First-principles data

monoclinic hafnia (P21/c), O_i–Ti_Hf complex, charge -1, spin 1/2, about C1 symmetry, nucleus: Hf with 8 O at 2.06 to 2.31 Å, 2.18 Å from the atom with the most spin | DD-PBE0 on HSE06 geometries (remark: this charge is never the stable one; the isotropic part lacks core polarization) | ¹⁷⁷Hf Fermi contact hyperfine interaction: -19.9 MHz | axial part (A∥ − A_iso)/2 of the ¹⁷⁷Hf hyperfine tensor: -0.69 MHz